Formula  Space group  Case  Method  Remark  Result
Al5N4P  I-4m2  neutral P-on-N antisite (site 1 of 2), 50-atom cell, from the pure elements  PBEsol  -  defect formation energy 2.50 eV
Sr4SbTe2Cl  I4/mmm  (100) surface, 6.5 Å film  PBEsol  -  calculated band gap 1.32 eV
(001)-oriented Zn2Ag2Au3 surface  C2/m  6.3 Å slab  optB88-vdW  -  work function 4.76 eV
Ga8Se5S3  P3m1  Si on the Ga site (site 3 of 8), Si doping level: 4.17%  PBEsol+D3(BJ)  doubtful  net spin moment of the cell 0.001 μB; largest spin moment on one atom 0.000 μB
Al5Cu2NiIr2  Amm2  Cd on the Al site (next to 6 Al, 6 Cu and 2 Ni), on 1 of 20 sublattice sites  LDA  doubtful: it includes the strain energy of another functional's geometry  substitution energy 0.67 eV
InCuSc  P6_3/mmc  Y on the Sc site, on 1 of 12 sublattice sites  r2SCAN  -  substitution energy -0.04 eV
TaHf2S4Se2  P-1  -  r2SCAN  -  density of states within about 0.4 eV of the Fermi level 0.289 states/eV per atom
ZrIn2Se3  P2_1/m  -  sX-LDA  doubtful: the gap is so narrow that the bands may be crossed or inverted  calculated smallest direct gap 0.086 eV